DFT results

* NbMn₈Ru₃ (P3m1), neutral manganese-on-ruthenium antisite defect (next to 12 Mn, 1 Nb and 3 Ru), supercell of 36 atoms: PBEsol electronic DOS in a window of about ±0.4 eV centered on the Fermi energy 1.119 states/eV per atom, spin polarization near the Fermi level 1.17 %, total spin magnetic moment of the cell 0.741 μB, maximum local spin moment 2.191 μB
* MgB₂, (10-11) slab, thickness of about 11 Å, with substitution of the outermost Mg by Au: PBEsol WF 4.69 eV